1. AlHF$_{2}$ adsorbed on the Ru (0001) facet: rev-vdW-DF2 (remark: this method missed its lab check) E$_{ads}$ (negative if bound) -2.41 eV, reaction energy of formation from solid aluminum, gaseous HF and gaseous H$_{2}$ -4.62 eV
2. gas-phase electron-impact dissociative ionization e + MoO$_{2}$I → MoO$_{2}$⁺ + I + 2e: B2GP-PLYP-D3(BJ)//ωB97X-D3(BJ) (remark: not checked against measurements; spin-contaminated) thermodynamic threshold energy at 0 K 11.99 eV
3. gaseous SiF(NMe2), name: (dimethylamido)fluorosilicon: CCSD(T)//ωB97X-D3(BJ) (remark: not checked against measurements) vertical ionisation energy (VIE) 9.36 eV, adiabatic ionisation energy 8.90 eV
4. bond-breaking step that turns adsorbed CH$_{3}$CHCH$_{2}$ into adsorbed CH$_{3}$CHCH plus hydrogen adatom on N/Ti-terminated TiN(100): harmonic transition-state theory on rev-vdW-DF2 (remark: this method missed its lab check on barriers) log10(k$_{1}$/s⁻¹), forward step, T = 200 °C -1.3, log10(k$_{1}$/s⁻¹), forward step, T = 300 °C 1.1, log10(k$_{1}$/s⁻¹), forward step, T = 400 °C 2.9, log₁₀(k_−1/s⁻¹), reverse step, per site with θ = 1 for each reacting adsorbate, T = 300 °C 9.4, log₁₀ of the surface reaction probability per collision from the gas phase at 300 °C -11.0
5. organosilica glass (SiCOH) with Si:CH3 = 3:1 (model composition Si$_{30}$C$_{10}$O$_{55}$H$_{30}$), one NO molecule, site of lowest insertion energy in one supercell, nearest atom of the unperturbed glass 2.81 Å from its center, tightest contact O–H 2.53 Å, thermal motion neglected: r²SCAN+rVV10 (remark: the glass is a bond-switching model; the search can miss sites where the gas takes an electron or reacts) harmonic vibrational frequency of the guest's highest mode with the glass atoms frozen 1980 cm^-1, 2nd highest harmonic eigenfrequency of the guest with the glass immobilised 160 cm^-1, 3rd highest harmonic vibrational wavenumber of the guest in the rigid glass 100 cm^-1, 4th highest harmonic frequency of the guest (host atoms fixed) 80 cm^-1, 5th highest harmonic frequency of the guest (host atoms fixed) 60 cm^-1, 6th highest harmonic frequency of the guest (host atoms fixed) 50 cm^-1
6. a shorted capacitor of polar (Pca21) HfO2 (001) between SrO-ended SrVO3(001) electrodes, 8 cation planes thick, cubic perovskite SrVO3 strained to fit the film, abrupt single-domain model, polarization counted from cubic fluorite: PBEsol on r²SCAN+rVV10 geometries (remark: the same calculation in HSE06 missed its lab check; the electrode is strained by up to 7.2%; sensitive to spin) electron barrier height for polarization directed away from the interface 1.83 eV, electron Schottky barrier height with polarization pointing toward the interface 2.27 eV, φ$_{Bp}$ at the interface where P points from the electrode into the film 2.62 eV, hole barrier height for polarization directed toward the interface 2.17 eV
7. dissociation of SiBrCl$_{3}$* into SiBrCl$_{2}$* and Cl* on the Si-terminated TiSi(210) surface (lattice parameters b < c < a): rev-vdW-DF2 length of the breaking Si-Cl bond in the transition state 2.12 Å, TS imaginary mode frequency with a frozen slab (absolute value) 89 cm^-1, net Bader charge of the adsorbate at the transition state -0.20 e, ΔZPE‡ (forward) -0.02 eV
8. isolated neutral P–Zn atom pair, lowest-energy state found, with respect to the isolated atoms: scalar-relativistic CCSD(T) (remark: not checked against measurements) pair interaction energy at an interatomic distance of 0.5 Å 877.0 eV, pair interaction energy at an interatomic distance of 0.6 Å 505.6 eV, pair interaction energy at an interatomic distance of 0.7 Å 284.2 eV, pair interaction energy at an interatomic distance of 0.8 Å 164.2 eV, pair interaction energy at an interatomic distance of 0.9 Å 99.71 eV, pair interaction energy at an interatomic distance of 1 Å 63.44 eV
9. C_i at the RuAl(110)/Ti(0001) CSL interface, areal solute density 1/1.26 nm⁻², commensurate 10:18 surface cells, θ = 5.3°, ε(Ti) = -2.2%, -4.2%: RPBE (remark: the same calculation in r2SCAN missed its lab check; an idealized interface, with no sites tried inside the Ti; a lower, rearranged form isn't counted; the conductor would break within itself first) solute-induced change in the work of separation per solute atom in the Rice-Wang model, solute on the Ti side after fracture (negative = embrittling) 0.02 eV
10. OH-terminated amorphous SiO$_{2}$ (4.1 OH nm⁻²), reaction [C4H10O3P]* + Ru(PhEt)(Et-chd) → [C4H10O3P]Ru(PhEt)* + Et-chd (Ru(PhEt)(Et-chd) = (1-ethyl-1,4-cyclohexadiene)(ethylbenzene)ruthenium) at a full inhibitor layer of butylphosphonic acid (bound by BuPO3H2 + OH* → PC4H10O3* + H2O; 3.4 per nm²), less one molecule per cell,, cell footprint 1.45 nm², gas pressure set to 10 Pa: transition-state theory on rev-vdW-DF2//r²SCAN+rVV10 (remark: not checked against measurements; a spectator ligand has slipped on or left its metal; from a constrained structure, not a true saddle; one patch of a glass that a learned potential made; the constraint may raise the top; the products lie above the transition state; the separated products may be too high; the slab has a lower form; with estimated vibrations) log10 of the net turnover frequency in s⁻¹ at 150 °C, neglecting competing reactions -25.5, log10 of the net turnover frequency in s⁻¹ at 250 °C, neglecting competing reactions -20.6, log10 of the net turnover frequency in s⁻¹ at 350 °C, neglecting competing reactions -17.6
11. F/Mo(100) with 15.2 F atoms nm⁻² adsorbed on the originally clean surface, removal of one surface atom as MoF6(g), cell area 0.79 nm²: r²SCAN+rVV10 (remark: not checked against measurements; an upper bound; r2SCAN+rVV10's magnetism here may be an artefact) removal energy at the easiest site found, with any ligands taken from the surface 5.71 eV
12. amorphous Al$_{2}$O$_{3}$ with a surface OH density of 7.2 nm⁻², surface O atom (bonded to H and 2 Al; donating an H bond to O; 1.3 Å below the surface's top heavy atom): HSE06 ΔSCF on r²SCAN+rVV10 geometries (remark: one small patch, and a learned potential made the glass; the surface is metastable, as it has a lower form) vacuum-referenced O 1s core-level binding energy calibrated against one experimental peak 537.30 eV, O 1s chemical shift referenced to the substrate's own O 1s line 1.31 eV
13. the gas-phase dissociative ionization e⁻ + C2H5 → CH3⁺ + CH2 + 2 e⁻, parent molecule: ethyl radical: CCSD(T)//ωB97X-D3(BJ) (remark: not checked against measurements) thermodynamic threshold energy at 0 K 14.01 eV
14. W_4 on clean monoclinic HfO$_{2}$(-111), most favorable adsorption geometry found, cluster unreacted with the surface: r²SCAN+rVV10 (remark: this method missed its lab check; rests on an intact structure that is metastable against reacting with the surface) energy released per atom when isolated adatoms aggregate into the cluster (positive if exothermic) 2.84 eV, E_(N−1) + E$_{1}$ − E$_{N}$ (adsorbed clusters and isolated adatom) 4.34 eV, E$_{frag}$ (2 + 2 atoms, fragments adsorbed) 5.08 eV
15. gas-phase ligand exchange Ir(EtCp)(chd) + AlH3 → IrH(chd) + AlH2(EtCp), chd: 1,3-cyclohexadiene: ωB97X-D3(BJ) S(products) − S(reactants) at 298 K and 1 bar 51.3 J/(mol K), zero-point energy correction to the reaction enthalpy 2.3 kJ/mol
16. gas-phase dissociative ionization e⁻ + RhCp(C2H4)(CO) → Rh(C2H4)(CO) + Cp⁺ + 2 e⁻: r²SCAN-D4//ωB97X-D3(BJ) (remark: not checked against measurements) thermodynamic threshold energy at 0 K 11.78 eV
17. the gas-phase reaction Hf(CH3)2Cp2 + cyclo[OSiH2OSiH2OSiH2OSiH2] → Hf(OSiH2OSiH2OSiH2OSiH2CH3)(CH3)Cp2, second reactant: a molecular model of a siloxane ring of four Si; surface modeled: silica: PBE0-D3(BJ)//ωB97X-D3(BJ) (remark: not checked against measurements) enthalpy of reaction at 298 K -100.1 kJ/mol
18. amorphous indium gallium zinc oxide with an atomic ratio of In:Ga:Zn = 1:2:1, O atom (of a hydroxyl; neighbours Zn at 1.99 Å (which has 4 O), Zn at 2.03 Å (4 O), Zn at 2.09 Å (4 O); H at 0.967 Å; 0.97 Å from the defect) at interstitial H (charge +1; as a hydroxyl; nearest metals Zn at 2.5 Å, Zn at 2.5 Å, Zn at 2.5 Å, Ga at 3.2 Å and Ga at 3.2 Å), 1 eV broadening, energies calibrated against the measured ZnO peak: r²SCAN with a full core hole (remark: not checked against measurements; a learned potential made the glass) X-ray absorption cross-section σ at O K-edge peak 1 of 2 1.48 Mb, O K-edge XAS intensity at the top of peak 2 of 2 (as a cross section) 0.53 Mb
19. Ca-Si co-doped wurtzite Al$_{0.67}$Sc$_{0.33}$N with 8.33% Ca and 8.33% Si on the cation sites, 0 GPa, Al$_{24}$Sc$_{16}$Si$_{4}$Ca$_{4}$N$_{48}$ quasirandom supercell, single configuration, one polar domain: DFT-LDA (remark: not checked against measurements) e33 piezoelectric coefficient 2.94 C/m², e31 piezoelectric coefficient -0.71 C/m², e15 piezoelectric coefficient -0.28 C/m², effective piezoelectric stress coefficient e$_{31}$,f of a clamped film -3.08 C/m²
20. interstitial H in a-InGaZnO$_{4}$ cooled at a rate of 270 K ps⁻¹, averaged across samples: HSE06 (relaxed in HSE06) (remark: a learned potential made the glass; not checked against measurements; the RPA puts such levels lower in energy) E$_{CBM}$ − ε(+1/-1) for the lowest-energy site at each q (hydride only at q = -1) -0.80 eV
21. clean Si(100)-p(2×2) with buckled dimers, S atom (bonded to C, and to Si of the surface) of intact adsorbed COS, adsorption density 0.85 nm⁻²: PBEsol ΔSCF on r²SCAN+rVV10 geometries (remark: not checked against measurements; partly dissociated, with a bond stretched by over 18%) S 2p3/2 core-electron binding energy shift (ΔCEBE) relative to S bound to C in an isolated COS molecule -3.89 eV
22. Cu2O(100) with 5.6 bridging OH per nm² (a model of copper's native oxide), reaction O-H* + Zr(NMe2)4 → O-Zr(NMe2)3* + HNMe2 (Zr(NMe2)4 = tetrakis(dimethylamido)zirconium), 1.43 nm² cell, gas at 10 Pa: transition-state theory on optB88-vdW//r²SCAN+rVV10 (remark: r2SCAN+rVV10 missed its lab check on sticking probabilities; a higher saddle may lie on the way; an upper limit; includes a rearrangement of the surface; no saddle was found) log10 of the net turnover frequency in s⁻¹ at 150 °C, neglecting competing reactions 4.2, log10 of the net turnover frequency in s⁻¹ at 250 °C, neglecting competing reactions 4.1, log10 of the net turnover frequency in s⁻¹ at 350 °C, neglecting competing reactions 4.1, log10 of the net turnover frequency in s⁻¹ at 450 °C, neglecting competing reactions 4.1
23. AlSb, point defect $\mathrm{Co_{i}}$: HSE06 hybrid DFT Co–Al nearest-neighbour bond length for charge +1 2.62 Å, Co–Al nearest-neighbour bond length for charge 0 2.61 Å
24. MoPt2 (Immm): RPBE (remark: not checked against measurements; the lattice has imaginary phonons at 295 K in one or more functionals) total Fermi surface area, summed over both spins 35.6 Å⁻², mean Fermi velocity v$_{F}$ 5.79 ×10⁵ m/s, N(E$_{F}$) 0.665 states/(eV atom)
25. gas-phase ion-pair formation e⁻ + AlHMeCl → AlHMe⁺ + Cl⁻ + e⁻: B2GP-PLYP-D3(BJ)//ωB97X-D3(BJ) (remark: not checked against measurements) thermodynamic threshold energy at 0 K 8.20 eV
26. the aqueous cleavage of the Si-O bond of Si(OSiH3)(OH)2-OSiH3 (a cluster model of SiO2) by HF2⁻, 3 further explicit waters, etchant at 1 mol/L, associative path: DLPNO-CCSD(T)/CBS//B3LYP-D4 plus ωB97M-V/SMD solvation (remark: this method missed its lab check) Gibbs free energy of activation ΔG‡ at 25 °C for the greatest climb from the reactants or any previously reached minimum 58.6 kJ/mol, log10(k$_{Eyring}$/s⁻¹) per bond at 25 °C with 1 mol/L etchant 2.5
27. amorphous indium gallium zinc oxide with an atomic ratio of In:Ga:Zn = 1:4:1, In atom (neighbours O at 2.10, 2.13, 2.14, 2.15 and 2.18 Å; nearest metal Ga at 2.98 Å; 7.6 Å from the defect) at an O vacancy holding one H (charge 0; as H on metal; the missing O was bonded to 1 In, 1 Ga and 2 Zn; nearest metals Zn at 1.7 Å, Zn at 1.9 Å, Ga at 2.2 Å, In at 2.4 Å and Ga at 3.5 Å): r2SCAN meta-GGA (remark: not checked against measurements; a learned potential made the glass; this method's Ga and In couplings were 30 to 70% too small in two measured radicals; the isotropic part lacks core polarization; this form is never the stable one in HSE06) a$_{iso}$(¹¹⁵In) 84.4 MHz, principal value of A(¹¹⁵In) with the smallest magnitude 81.6 MHz, A$_{mid}$(¹¹⁵In) (hyperfine principal value of intermediate magnitude) 82.4 MHz, ¹¹⁵In hyperfine coupling tensor principal component (largest in magnitude) 89.2 MHz
28. monoclinic ZrO$_{2}$(-111) hydroxylated to 4.5 bridged OH groups/nm², Hf atom (in C12H33HfN4; bonded to 4 N, and to 2 O of the surface) of reacted Hf(NEtMe)4 (turned into C12H33HfN4 (with H from the slab, on O and Zr)), adsorption density 0.75 nm⁻²: r²SCAN on r²SCAN+rVV10 geometries (remark: other products may be lower) ground-state q$_{Bader}$(Hf) 2.52 e, Bader charge of Hf with the core hole (hole charge included) 2.54 e, change in adsorbate Bader electron population from the ground state to the core-hole state (overestimates electron transfer) 0.27
29. reaction AlOCl2(g) + e⁻ → AlCl2(g) + O⁻(g): PBE0-D3(BJ)//ωB97X-D3(BJ) (remark: not checked against measurements) thermodynamic threshold energy at 0 K 3.05 eV
30. CH$_{2}$C(CH)O(a) → CH$_{2}$CO(a) + CH(a) on the iridium (111) surface: optB88-vdW//rev-vdW-DF2 (remark: the same calculation in rev-vdW-DF2 missed its lab check) activation barrier relative to the adsorbed reactant 0.47 eV
31. O-vacancy defect near the interface of an amorphous HfO$_{2}$ film on amorphous Al$_{2}$O$_{3}$, 0.1 Å into the amorphous Al2O3 from interface 1, total charge +1, reaction: H in the O vacancy → the vacancy + H on a nearby anion: r2SCAN meta-GGA (remark: one path at one site in one model; only H's modes are counted; not checked against measurements) vibrational zero-point term in the forward activation barrier for ¹H -0.052 eV, zero-point energy correction to the forward activation energy, with deuterium -0.037 eV, ΔZPE of the reverse barrier with hydrogen -0.132 eV, ΔZPE of the reverse barrier with deuterium -0.093 eV, ΔZPE of reaction for H 0.080 eV, ΔZPE of reaction for D 0.056 eV
32. clean Cu(111), reaction [CH3S]* + Ru(EtCp)2 → EtCp* + [CH3S]Ru(EtCp)* (Ru(EtCp)2 = bis(ethylcyclopentadienyl)ruthenium) at a full inhibitor layer of methanethiol (bound by MeSH → CH3S* + ½ H2; 6.1 per nm²), supercell area of 1.48 nm²: r²SCAN+rVV10 (remark: not checked against measurements; a lower path may exist; from a constrained structure, not a true saddle) E$_{TS}$ − E(separated reactants) 1.43 eV, activation barrier relative to the adsorbed state 2.18 eV